Simulation summary

crystal, space group, system, method, Young's modulus (at small strain) [GPa]
Al3V, I4/mmm, "D022 structure, [100] tensile loading, all other stress components relaxed to zero", r2SCAN, 203
RuSi, Pm-3m, under [110] uniaxial compressive stress, r2SCAN, 241
InAs, F-43m, under [100] uniaxial compressive stress, r2SCAN, 51
ZrB2, P6/mmm, "structure type AlB2, tensile axis ∥ [0001], other σ_ij = 0", r2SCAN, 395
NbAl3, I4/mmm, "D022 structure, in compression along [100], other stresses relaxed", r2SCAN, 225
TiB2, P6/mmm, "structure type AlB2, tensile axis ∥ [2-1-10], other σ_ij = 0", r2SCAN, 652
Rh, Fm-3m, "in tension along [211], other stresses relaxed", r2SCAN, 432
V, Im-3m, "tensile loading in the [100] direction, uniaxial stress state", r2SCAN, 169